Computed values

| crystal | case | theory | remark | result |
|---|---|---|---|---|
| O_i near the a-HfO2/a-InGaZn4O7 interface | 1.0 Å into the amorphous InGaZn4O7 from interface 2, bonded to 2 O at charge +2, bonded to 2 Hf + 1 Zn at charge -2 | DFT-HSE06 | one site in one model; a metastable level; the glass itself may hold the carrier; includes a wider rearrangement of the stack; not converged with the cell's size; its depth differs with its charge; this method missed its lab check | Fermi level above the amorphous InGaZn4O7 VBM at which charge states -1 and -2 have equal formation energy 1.49 eV; E_CBM(a-InGaZn4O7) − ε(-1/-2) 0.98 eV; Fermi level above the amorphous HfO2 VBM at which charge states -1 and -2 have equal formation energy 1.51 eV; E_CBM(a-HfO2) − ε(-1/-2) 4.04 eV |
| carbon substituting for oxygen near the interface of amorphous Al2O3 on amorphous InGaZn4O7 | 0.3 Å into the amorphous Al2O3 from interface 1 | HISS | one site in one model; includes a wider rearrangement of the stack; the same calculation in HSE06 missed its lab check | Fermi level above the amorphous InGaZn4O7 VBM at which charge states +4 and +2 have equal formation energy 2.57 eV; Fermi level above the amorphous InGaZn4O7 VBM at which charge states +2 and 0 have equal formation energy 3.15 eV; Fermi level above the amorphous InGaZn4O7 VBM at which charge states 0 and -2 have equal formation energy 3.33 eV |